Relaxed structures from a DFT study of Ag on Ga's site in InGaAs2 (P-4m2)

They can include metastable forms and reference structures, such as a clean host or a free molecule. Learned potentials proposed many of the starting structures, and made any amorphous part.

A periodic cell (AgAs128Ga63In64, net moment 2 μB), relaxed in r2SCAN:
256
Lattice="-16.6121 0 11.8449 16.6121 0 11.8449 0 16.6121 -11.8449" pbc="T T T"
As 0.005 14.518 -10.241
As 2.074 16.495 -7.556
In 4.127 16.59 -5.951
In 0 8.299 -5.918
In -0.003 12.45 -5.918
In -4.153 16.608 -5.924
In 0.023 16.588 -5.95
As 0.003 6.226 -4.315
As -4.155 10.382 -4.326
As -0.002 10.375 -4.319
As 4.155 10.375 -4.319
As -8.306 14.532 -4.325
As -4.155 14.533 -4.326
As -0.006 14.527 -4.321
As 4.157 14.529 -4.322
As 8.306 14.533 -4.326
Ga -2.077 6.234 -2.961
Ga -2.079 10.381 -2.962
Ga 2.076 10.379 -2.958
Ga 6.231 10.381 -2.961
Ga -6.23 14.532 -2.964
Ga -2.08 14.531 -2.961
Ga 2.076 14.531 -2.966
Ga 6.231 14.532 -2.962
Ga 2.076 6.223 -2.941
As -2.079 8.308 -1.598
As 2.076 8.307 -1.592
As -6.229 12.458 -1.599
As -2.08 12.457 -1.598
As 2.076 12.458 -1.598
As 6.232 12.458 -1.599
As -10.378 16.604 -1.601
As -6.225 16.61 -1.603
In -0.015 0.004 0.028
In -0.01 4.146 0.032
In 4.165 4.147 0.032
In -4.158 4.157 0
In -8.305 8.308 0.002
In -4.154 8.306 0
In -0.003 8.31 0.003
In 4.156 8.311 0.003
In 8.307 8.307 0.001
In -12.457 12.454 0.003
In -8.305 12.459 0.001
In -4.155 12.457 0.002
In -0.002 12.464 -0.003
In 4.155 12.464 -0.002
In 8.306 12.458 0.002
In 12.457 12.459 0
In -8.302 16.61 0
In 12.454 16.61 -0.001
As -4.2 2.077 1.591
As -0.086 2.072 1.597
As 4.239 2.074 1.597
As -8.312 6.228 1.596
As -4.156 6.231 1.599
As 0.006 6.245 1.607
As 4.147 6.246 1.606
As 8.308 6.231 1.6
As -12.46 10.373 1.598
As -8.308 10.383 1.601
As -4.152 10.382 1.6
As 0 10.393 1.598
As 4.152 10.393 1.598
As 8.304 10.382 1.601
As 12.459 10.383 1.601
As -12.467 14.519 1.605
As -8.305 14.534 1.599
As -4.149 14.538 1.595
As 0.001 14.542 1.595
As 4.151 14.542 1.595
As 8.3 14.538 1.596
As 12.456 14.535 1.598
Ga -2.123 2.076 2.948
Ag 2.076 2.078 3.008
Ga -6.234 6.228 2.958
Ga -2.073 6.231 2.96
Ga 6.226 6.231 2.96
Ga 2.077 6.321 2.999
Ga -10.387 10.38 2.962
Ga -6.23 10.382 2.96
Ga -2.074 10.385 2.962
Ga 2.076 10.433 2.961
Ga 6.226 10.385 2.963
Ga 10.382 10.383 2.96
Ga -14.537 14.445 2.997
Ga -10.387 14.534 2.959
Ga -6.227 14.537 2.958
Ga -2.073 14.538 2.96
Ga 6.224 14.538 2.96
Ga 10.378 14.537 2.957
Ga 14.538 14.533 2.958
Ga 2.076 14.556 2.961
As -2.08 0 4.318
As -6.235 4.153 4.324
As -2.078 4.152 4.318
As 6.23 4.153 4.319
As 2.076 4.271 4.291
As -10.385 8.302 4.325
As -6.23 8.305 4.321
As -2.076 8.309 4.324
As 6.228 8.309 4.324
As 10.382 8.305 4.321
As 2.076 8.39 4.336
As -14.536 12.377 4.336
As -10.383 12.457 4.324
As -6.23 12.46 4.32
As -2.075 12.463 4.324
As 2.076 12.494 4.328
As 6.227 12.463 4.324
As 10.381 12.46 4.32
As 14.535 12.456 4.323
In -8.311 -0.002 5.926
In -12.461 4.15 5.932
In -8.31 4.154 5.926
In -4.151 4.157 5.92
In 0.025 4.179 5.896
In 4.127 4.18 5.897
In 8.304 4.157 5.92
In 12.462 4.155 5.926
In -12.46 8.299 5.927
In -8.307 8.308 5.919
In -4.153 8.307 5.919
In -0.002 8.315 5.927
In 4.154 8.315 5.928
In 8.305 8.307 5.92
In 12.459 8.307 5.919
In -12.457 12.45 5.927
In -8.306 12.458 5.919
In -4.153 12.457 5.919
In 0 12.466 5.926
In 4.152 12.466 5.927
In 8.305 12.457 5.919
In 12.459 12.457 5.919
In -8.308 16.608 5.92
As -12.464 2.077 7.534
As -8.308 2.077 7.524
As -4.152 2.076 7.513
As 0.011 2.077 7.477
As 4.14 2.078 7.478
As 8.303 2.077 7.513
As 12.459 2.077 7.523
As -12.463 6.227 7.53
As -8.306 6.232 7.52
As -4.154 6.232 7.52
As -0.006 6.239 7.526
As 4.159 6.239 7.526
As 8.307 6.232 7.52
As 12.458 6.232 7.521
As -8.306 10.382 7.519
As -4.155 10.382 7.519
As -0.003 10.39 7.526
As 4.155 10.391 7.527
As 8.307 10.383 7.519
As -4.155 14.532 7.519
As 0.002 14.539 7.529
As 4.149 14.538 7.53
Ga -14.537 2.076 8.911
Ga -10.385 2.077 8.893
Ga -6.228 2.076 8.882
Ga -2.062 2.076 8.859
Ga 2.075 2.076 8.859
Ga 6.214 2.077 8.859
Ga 10.379 2.077 8.881
Ga 14.537 2.077 8.893
Ga -10.383 6.235 8.884
Ga -6.23 6.233 8.882
Ga -2.08 6.235 8.885
Ga 2.076 6.235 8.88
Ga 6.232 6.236 8.886
Ga 10.382 6.233 8.883
Ga -6.23 10.382 8.881
Ga -2.08 10.384 8.883
Ga 2.076 10.386 8.887
Ga 6.232 10.384 8.884
Ga 10.382 10.382 8.882
Ga -6.231 14.532 8.882
Ga -2.078 14.53 8.882
Ga 2.076 14.543 8.902
Ga 6.229 14.53 8.883
As -2.072 0.004 10.233
As 2.076 0.003 10.233
As 6.223 0.004 10.233
As 10.376 -0.001 10.241
As -2.072 4.149 10.233
As 2.076 4.15 10.233
As 6.224 4.149 10.233
As -10.378 4.16 10.245
As -6.224 4.154 10.242
As 10.377 4.155 10.242
As 14.531 4.159 10.247
As -10.381 8.309 10.247
As -6.23 8.307 10.246
As -2.08 8.308 10.247
As 2.076 8.308 10.248
As 6.232 8.309 10.248
As 10.382 8.308 10.247
As -6.231 12.457 10.246
As -2.08 12.456 10.246
As 6.232 12.457 10.247
As -2.084 16.604 10.243
As -14.535 4.151 10.276
As 2.076 12.459 10.253
In -4.146 0.001 11.84
In 0.002 0.002 11.837
In 4.149 0.002 11.837
In 8.297 0.001 11.839
In -8.302 4.157 11.845
In -4.145 4.152 11.84
In 0.002 4.151 11.837
In 4.149 4.151 11.837
In 8.297 4.152 11.84
In -4.155 8.308 11.847
In -0.003 8.302 11.843
In 4.154 8.302 11.843
In -0.005 12.454 11.847
In -12.447 0.004 11.874
As -8.26 2.077 13.435
As -4.134 2.077 13.439
As 0.005 2.077 13.438
As 4.146 2.077 13.439
As 8.286 2.076 13.44
As -4.149 6.228 13.441
As 0.001 6.223 13.44
As 4.151 6.223 13.44
As -0.001 10.372 13.443
Ga -10.336 2.077 14.792
Ga -6.201 2.077 14.81
Ga -2.064 2.077 14.809
Ga 2.076 2.077 14.809
Ga 6.215 2.077 14.809
Ga 10.353 2.077 14.81
Ga -6.226 6.229 14.803
Ga -2.073 6.227 14.805
Ga 2.076 6.21 14.805
Ga 6.224 6.227 14.805
Ga 2.076 10.334 14.806
Ga -2.074 10.379 14.807
As -10.381 0.001 16.163
As -6.225 0 16.168
As -2.073 0.001 16.171
As 2.076 0.01 16.174
As 6.225 0.001 16.171
As 10.377 -0.001 16.169
As 2.076 4.144 16.174
As -6.225 4.154 16.169
As -2.073 4.152 16.171
As 6.225 4.152 16.171
As -2.075 8.302 16.169
As 2.076 8.272 16.173
In -4.15 -0.001 17.771
In 0 0.003 17.777
In 4.151 0.003 17.777
In 0 4.15 17.777
As 0.003 2.077 19.378
As 2.076 0.001 22.121

A periodic cell (AgAs128Ga63In64), relaxed in HSE06:
256
Lattice="-16.6389 0 11.8529 16.6389 0 11.8529 0 16.6389 -11.8529" pbc="T T T"
As -0.003 14.528 -10.248
As 2.079 16.506 -7.591
As -2.111 16.636 -7.531
In 0.01 16.627 -5.993
In 4.149 16.627 -5.993
In 0.002 8.303 -5.915
In -0.007 12.463 -5.926
In -4.177 16.631 -5.927
As -0.001 14.559 -4.356
As 4.16 14.559 -4.356
As 0.006 6.229 -4.308
As -4.162 10.397 -4.333
As -0.003 10.388 -4.326
As 4.162 10.388 -4.326
As -8.326 14.561 -4.322
As -4.166 14.553 -4.334
As 8.325 14.553 -4.335
Ga -6.24 10.399 -2.963
Ga -2.084 10.4 -2.964
Ga 2.079 10.399 -2.961
Ga -6.241 14.555 -2.962
Ga -2.079 14.562 -2.978
Ga 2.079 14.564 -2.987
Ga 6.238 14.562 -2.979
Ga 10.4 14.555 -2.962
Ga -2.077 6.239 -2.948
Ga 2.08 6.224 -2.923
Ga -10.404 14.56 -2.948
As -2.086 8.325 -1.592
As 2.08 8.324 -1.584
As -6.238 12.477 -1.594
As -2.078 12.485 -1.603
As 2.079 12.488 -1.606
As 6.237 12.485 -1.603
As -6.228 16.636 -1.6
As 10.387 16.636 -1.6
In -4.165 8.324 0.004
In -0.008 8.336 0.001
In 4.167 8.336 0.001
In 8.324 8.323 0.004
In -8.315 12.475 0.004
In -4.156 12.483 -0.002
In 0 12.493 -0.008
In 4.159 12.493 -0.008
In 8.314 12.483 -0.002
In 12.474 12.475 0.004
In -8.303 16.632 0
In 12.462 16.632 0
In -0.012 0.01 0.067
In -0.012 4.15 0.067
In 4.171 4.15 0.067
As -4.254 2.08 1.581
As -8.332 6.234 1.591
As -4.171 6.244 1.596
As 8.33 6.244 1.596
As -0.003 6.271 1.605
As 4.162 6.271 1.605
As -12.48 10.379 1.593
As -8.322 10.393 1.597
As -4.158 10.405 1.596
As 0 10.42 1.593
As 4.159 10.42 1.593
As 8.317 10.405 1.596
As 12.481 10.393 1.596
As -12.477 14.528 1.605
As -8.309 14.554 1.597
As -4.148 14.564 1.591
As 0.004 14.572 1.588
As 4.155 14.572 1.588
As 8.307 14.564 1.591
As 12.468 14.554 1.597
As -0.134 2.08 1.665
As 4.293 2.08 1.665
Ga -2.201 2.08 2.948
Ag 2.08 2.08 2.963
Ga -6.253 6.237 2.962
Ga -2.089 6.248 2.963
Ga 6.248 6.248 2.963
Ga 2.079 6.36 2.979
Ga -10.403 10.386 2.965
Ga -6.24 10.399 2.963
Ga -2.077 10.412 2.965
Ga 6.236 10.412 2.965
Ga 10.399 10.399 2.963
Ga 2.079 10.46 2.961
Ga -14.559 14.439 2.979
Ga -10.391 14.55 2.964
Ga -6.227 14.562 2.962
Ga -2.071 14.568 2.963
Ga 2.079 14.586 2.963
Ga 6.23 14.568 2.963
Ga 10.386 14.562 2.962
Ga 14.55 14.55 2.964
As -6.261 4.16 4.334
As -2.112 4.162 4.322
As 6.271 4.162 4.322
As 2.08 4.293 4.262
As -10.405 8.307 4.336
As -6.246 8.317 4.33
As -2.085 8.33 4.33
As 6.244 8.33 4.33
As 10.405 8.318 4.33
As 2.079 8.413 4.346
As -14.559 12.385 4.346
As -10.395 12.468 4.33
As -6.234 12.481 4.33
As -2.075 12.491 4.336
As 2.079 12.521 4.34
As 6.234 12.491 4.336
As 10.393 12.481 4.33
As 14.554 12.468 4.33
As -10.368 16.636 4.322
In -8.334 0 5.935
In -12.485 4.152 5.945
In -8.334 4.159 5.935
In -4.177 4.167 5.926
In 0.009 4.171 5.86
In 4.15 4.17 5.86
In 8.336 4.167 5.926
In 12.493 4.159 5.935
In -12.482 8.303 5.938
In -8.324 8.315 5.929
In -4.164 8.324 5.923
In -0.007 8.336 5.927
In 4.166 8.336 5.927
In 8.323 8.324 5.923
In 12.483 8.315 5.929
In -12.473 12.463 5.927
In -8.316 12.474 5.923
In -4.156 12.484 5.929
In 0.002 12.496 5.938
In 4.157 12.496 5.938
In 8.315 12.483 5.929
In 12.475 12.474 5.923
In -8.303 16.631 5.926
As -12.487 2.08 7.55
As -8.328 2.08 7.533
As -4.164 2.08 7.511
As 0.012 2.08 7.457
As 4.147 2.08 7.456
As 8.323 2.08 7.511
As 12.487 2.08 7.533
As -12.486 6.229 7.545
As -8.326 6.237 7.53
As -4.166 6.245 7.518
As -0.001 6.239 7.497
As 4.16 6.239 7.497
As 8.325 6.245 7.518
As 12.485 6.238 7.53
As -8.318 10.397 7.52
As -4.162 10.402 7.521
As -0.003 10.411 7.527
As 4.162 10.411 7.527
As 8.321 10.402 7.521
As -4.154 14.561 7.531
As 0.006 14.57 7.545
As 4.153 14.57 7.545
Ga -2.065 2.08 8.85
Ga 2.08 2.08 8.843
Ga 6.224 2.08 8.85
Ga -14.559 2.08 8.937
Ga -10.405 2.08 8.914
Ga -6.239 2.08 8.888
Ga 10.398 2.08 8.888
Ga 14.564 2.08 8.914
Ga -10.403 6.239 8.905
Ga -6.241 6.243 8.891
Ga -2.079 6.235 8.874
Ga 2.079 6.234 8.866
Ga 6.238 6.236 8.875
Ga 10.4 6.243 8.891
Ga -10.396 10.4 8.889
Ga -6.24 10.399 8.89
Ga -2.084 10.398 8.889
Ga 2.079 10.4 8.892
Ga 6.243 10.398 8.889
Ga -2.076 14.56 8.905
Ga 2.079 14.574 8.93
As -2.069 0.006 10.235
As 2.08 0.007 10.23
As 6.228 0.006 10.235
As -2.069 4.153 10.235
As 2.079 4.152 10.23
As 6.228 4.153 10.235
As -2.078 8.313 10.249
As 2.079 8.311 10.247
As 6.237 8.313 10.249
As -10.4 0 10.283
As -14.56 4.147 10.323
As -10.4 4.16 10.282
As -6.228 4.162 10.253
As 10.387 4.162 10.253
As 14.559 4.16 10.282
As -10.394 8.325 10.261
As -6.238 8.321 10.259
As 10.397 8.321 10.259
As -6.242 12.477 10.259
As -2.086 12.473 10.261
As 2.079 12.475 10.269
As 6.245 12.473 10.261
In -4.143 0.002 11.842
In 0.007 0.005 11.835
In 4.152 0.005 11.835
In 8.302 0.002 11.842
In -4.143 4.157 11.842
In 0.007 4.155 11.835
In 4.152 4.154 11.835
In 8.302 4.157 11.842
In 0 8.305 11.845
In 4.159 8.305 11.845
In -12.468 0.01 11.92
In -8.303 4.166 11.853
In 12.462 4.166 11.853
In -4.156 8.315 11.851
In 8.315 8.315 11.851
In -0.008 12.462 11.854
In 4.167 12.462 11.854
As -8.226 2.08 13.434
As -4.118 2.08 13.44
As 0.012 2.08 13.438
As 4.147 2.08 13.438
As 8.277 2.08 13.44
As -4.148 6.234 13.444
As 0.004 6.227 13.441
As 4.155 6.226 13.441
As 0 10.379 13.446
Ga -10.279 2.08 14.801
Ga -6.179 2.08 14.819
Ga -2.053 2.08 14.817
Ga 2.079 2.08 14.816
Ga 6.212 2.08 14.817
Ga 10.338 2.08 14.819
Ga -6.227 6.237 14.815
Ga -2.071 6.23 14.816
Ga 2.079 6.213 14.816
Ga 6.23 6.23 14.816
Ga 2.079 10.339 14.814
Ga -2.077 10.386 14.818
As -6.219 0 16.187
As -2.067 0.004 16.192
As 2.08 0.013 16.195
As 6.226 0.004 16.192
As 10.378 0 16.187
As 2.079 4.147 16.195
As -6.219 4.16 16.187
As -2.067 4.155 16.192
As 6.226 4.155 16.192
As -2.075 8.307 16.189
As 2.079 8.277 16.193
In -4.146 0 17.788
In 0.005 0.007 17.798
In 4.154 0.007 17.797
In 0.005 4.152 17.798
As 0.007 2.08 19.403
As -2.08 0 22.136
As 2.08 0.012 22.176

A periodic cell (AgAs128Ga63In64, charge -1, net moment 1 μB), relaxed in HSE06:
256
Lattice="-16.6389 0 11.8529 16.6389 0 11.8529 0 16.6389 -11.8529" pbc="T T T"
As 0.003 14.544 -10.249
Ga -2.079 14.561 -8.89
As 2.079 16.522 -7.559
In 0.023 16.616 -5.976
In 4.135 16.616 -5.976
In 0.001 8.306 -5.916
In -0.002 12.469 -5.923
In -4.161 16.634 -5.934
As 0.004 6.232 -4.313
As -4.162 10.399 -4.333
As -0.003 10.39 -4.326
As 4.161 10.39 -4.326
As -8.319 14.557 -4.331
As -4.162 14.556 -4.334
As -0.007 14.556 -4.337
As 4.166 14.555 -4.337
As 8.32 14.556 -4.334
Ga -2.085 6.238 -2.958
Ga -6.24 10.399 -2.963
Ga -2.083 10.396 -2.961
Ga 2.079 10.392 -2.958
Ga 6.241 10.396 -2.961
Ga -10.395 14.56 -2.958
Ga -6.237 14.557 -2.965
Ga -2.079 14.555 -2.969
Ga 2.079 14.556 -2.979
Ga 6.237 14.555 -2.969
Ga 10.395 14.557 -2.965
Ga 2.079 6.219 -2.927
As -2.083 8.321 -1.592
As 2.079 8.318 -1.584
As -6.239 12.478 -1.594
As -2.083 12.478 -1.596
As 2.079 12.48 -1.599
As 6.241 12.478 -1.596
As -10.396 16.632 -1.59
As -6.231 16.637 -1.6
As 10.389 16.637 -1.6
In -0.024 0.024 0.049
In -0.024 4.135 0.05
In 4.182 4.135 0.05
In -8.321 8.32 0.002
In -4.162 8.319 0.003
In -0.005 8.32 0.007
In 4.163 8.32 0.007
In 8.32 8.319 0.003
In -12.475 12.478 0.007
In -8.319 12.48 0.003
In -4.16 12.479 0.002
In -0.001 12.485 -0.004
In 4.159 12.485 -0.004
In 8.318 12.479 0.002
In 12.477 12.48 0.003
As -4.243 2.08 1.584
As -0.117 2.079 1.633
As 4.275 2.079 1.633
As -8.328 6.235 1.592
As -4.165 6.24 1.596
As 8.323 6.24 1.596
As 0.004 6.254 1.605
As 4.155 6.254 1.605
As -12.481 10.387 1.594
As -8.322 10.398 1.598
As -4.159 10.401 1.598
As 0 10.412 1.594
As 4.158 10.412 1.594
As 8.317 10.401 1.598
As 12.48 10.398 1.598
As -12.484 14.544 1.604
As -8.315 14.559 1.596
As -4.153 14.564 1.592
As 0.002 14.569 1.589
As 4.156 14.569 1.589
As 8.311 14.564 1.592
As 12.474 14.559 1.596
Ga -2.168 2.08 2.928
Ag 2.079 2.079 2.964
Ga -6.246 6.235 2.96
Ga -2.079 6.238 2.963
Ga 6.237 6.238 2.963
Ga 2.079 6.327 2.999
Ga -10.405 10.393 2.967
Ga -6.24 10.399 2.963
Ga -2.076 10.405 2.967
Ga 6.234 10.405 2.967
Ga 10.399 10.399 2.963
Ga 2.079 10.451 2.966
Ga -14.56 14.472 2.998
Ga -10.401 14.561 2.963
Ga -6.234 14.564 2.96
Ga -2.074 14.566 2.963
Ga 2.079 14.583 2.963
Ga 6.232 14.566 2.963
Ga 10.393 14.564 2.96
As -2.096 0.004 4.322
As -6.253 4.159 4.333
As -2.095 4.156 4.322
As 6.253 4.156 4.322
As 2.079 4.276 4.294
As -10.404 8.312 4.335
As -6.242 8.318 4.328
As -2.081 8.324 4.331
As 6.239 8.324 4.331
As 10.4 8.318 4.328
As 2.079 8.403 4.343
As -14.56 12.397 4.343
As -10.4 12.474 4.331
As -6.239 12.481 4.328
As -2.076 12.487 4.335
As 2.079 12.517 4.338
As 6.234 12.487 4.335
As 10.397 12.481 4.328
As 14.558 12.475 4.331
In -8.326 0 5.931
In -12.483 4.154 5.943
In -8.326 4.16 5.931
In -4.161 4.165 5.919
In 0.024 4.184 5.877
In 4.134 4.184 5.877
In 8.319 4.165 5.919
In 12.484 4.16 5.931
In -12.482 8.306 5.937
In -8.32 8.319 5.925
In -4.16 8.321 5.923
In -0.002 8.33 5.931
In 4.16 8.33 5.931
In 8.318 8.321 5.923
In 12.478 8.319 5.925
In -12.478 12.469 5.93
In -8.321 12.478 5.923
In -4.161 12.48 5.924
In 0.001 12.493 5.937
In 4.157 12.493 5.937
In 8.319 12.48 5.924
In 12.479 12.478 5.923
In -8.319 16.634 5.919
As -12.485 2.08 7.545
As -8.321 2.08 7.526
As -4.159 2.08 7.51
As 0.009 2.08 7.465
As 4.149 2.08 7.465
As 8.317 2.08 7.51
As 12.479 2.08 7.526
As -12.485 6.232 7.54
As -8.319 6.242 7.522
As -4.162 6.242 7.519
As -0.008 6.244 7.516
As 4.166 6.244 7.516
As 8.32 6.242 7.519
As 12.477 6.242 7.522
As -8.319 10.398 7.52
As -4.162 10.4 7.52
As -0.003 10.409 7.527
As 4.161 10.409 7.527
As 8.32 10.4 7.52
As -4.162 14.557 7.522
As 0.004 14.567 7.54
As 4.154 14.567 7.54
Ga 2.079 2.08 8.846
Ga -14.56 2.08 8.934
Ga -10.397 2.08 8.905
Ga -6.233 2.08 8.884
Ga -2.06 2.08 8.853
Ga 6.219 2.08 8.853
Ga 10.391 2.08 8.884
Ga 14.555 2.08 8.905
Ga -10.395 6.238 8.895
Ga -6.237 6.242 8.888
Ga -2.079 6.245 8.885
Ga 2.079 6.243 8.874
Ga 6.238 6.245 8.885
Ga 10.395 6.242 8.888
Ga -6.24 10.399 8.89
Ga -2.083 10.403 8.892
Ga 2.079 10.407 8.895
Ga 6.241 10.403 8.892
Ga -2.085 14.56 8.895
Ga 2.079 14.579 8.926
As -2.073 0.005 10.239
As 2.079 0.005 10.235
As 6.231 0.005 10.239
As -2.073 4.155 10.239
As 2.079 4.155 10.235
As 6.231 4.155 10.239
As -14.56 4.15 10.314
As -10.396 4.166 10.264
As -6.231 4.162 10.252
As 10.389 4.162 10.252
As 14.555 4.166 10.264
As -10.397 8.321 10.261
As -6.239 8.321 10.259
As -2.083 8.321 10.258
As 2.079 8.319 10.254
As 6.241 8.321 10.258
As 10.398 8.321 10.259
As -6.241 12.478 10.259
As -2.083 12.478 10.261
As 2.079 12.481 10.269
As 6.242 12.478 10.261
As -2.085 16.632 10.263
In -8.31 -0.001 11.849
In -4.147 0.002 11.842
In 0.005 0.003 11.837
In 4.153 0.003 11.837
In 8.305 0.002 11.843
In 12.468 -0.001 11.849
In -8.31 4.161 11.849
In -4.147 4.158 11.843
In 0.005 4.157 11.837
In 4.153 4.157 11.837
In 8.305 4.158 11.843
In 12.468 4.161 11.849
In -0.001 8.313 11.849
In 4.159 8.313 11.849
In -12.456 0.024 11.902
In -4.16 8.32 11.855
In -0.006 12.478 11.86
As -8.238 2.08 13.437
As -4.123 2.08 13.441
As 0.011 2.08 13.439
As 4.147 2.08 13.439
As 8.281 2.08 13.441
As -4.153 6.235 13.445
As 0.002 6.23 13.442
As 4.156 6.23 13.442
As 0 10.387 13.447
Ga -10.313 2.08 14.781
Ga -6.189 2.08 14.814
Ga -2.057 2.08 14.816
Ga 2.079 2.08 14.816
Ga 6.215 2.08 14.816
Ga 10.347 2.08 14.814
Ga -6.234 6.235 14.813
Ga -2.074 6.233 14.816
Ga 2.079 6.216 14.816
Ga 6.232 6.233 14.816
Ga 2.079 10.348 14.819
Ga -2.076 10.393 14.82
As -10.385 0.004 16.175
As -6.228 0.001 16.185
As -2.071 0.003 16.19
As 2.079 0.012 16.194
As 6.229 0.003 16.19
As 10.386 0.001 16.186
As 2.079 4.148 16.194
As -6.228 4.159 16.185
As -2.071 4.157 16.19
As 6.229 4.157 16.19
As -2.076 8.312 16.188
As 2.079 8.282 16.191
In -4.154 0 17.784
In 0.002 0.006 17.796
In 4.156 0.006 17.796
In 0.002 4.154 17.796
As 0.004 2.08 19.398
As 2.079 0.01 22.167
